crystal & space group & method & result \\
\hline
TaNb2Au & Cmmm & DFT (r2SCAN) & shear modulus 58.2 GPa; elastic modulus 158 GPa; Poisson's ratio σ 0.36; ρ 13.2 g/cm3; hydrostatic bulk modulus 186 GPa; Ranganathan–Ostoja-Starzewski anisotropy index 0.61 \\
NaAlSeS & Cc, No. 9 & r²SCAN with spin–orbit coupling & spin-orbit-induced spin splitting in the valence band 42 meV; linear-in-k valence-band spin-splitting parameter 0.26 eV Å; CB spin splitting 0.00 meV \\
Ba$_{2}$Cu$_{2}$NiF$_{12}$ & P-1, No. 2 & r²SCAN+U & E$_{f}$ -2.70 eV/atom \\
Zr$_{4}$Rh$_{2}$N & Fd-3m, No. 227 & DFT (r2SCAN) & elastic stiffness constant C$_{11}$ 283 GPa; elastic stiffness constant C$_{12}$ 122 GPa; elastic stiffness constant C$_{44}$ 57.9 GPa \\